Simulation summary

According to PET-MAD-S 1.6 (machine-learned potential), SrBaF₂Cl₂ (space group Imma, no. 74) ([001] axis strained uniaxially by +1.5%) has an energy relative to the unstrained structure of 0.551 meV/atom and a stress along the uniaxial loading direction (positive for tension) of 0.516 GPa.